Computed values

| compound | space group | method | remark | average electron speed at the Fermi level [10⁵ m/s] |
|---|---|---|---|---|
| LaLuO$_{2}$ | R-3m | vdW-DF-C09 | doubtful | 4.658 |